DFT results

formula  symmetry  system  theory  calculated bandgap [eV]  experiment
Cd5S3Te2  I-4m2  -2.25% uniaxial strain along [001], other dimensions held  HSE06 hybrid DFT  1.4  CdS0.6Te0.4 (alloy): optical gap = 1.54 eV (film, direct allowed transition, Tauc plot)
Pb$_3$GeSi$_{10}$  #160  using the Sn$_3$GeSi$_{10}$ cell parameters  DFT (PBEsol)  0.0  -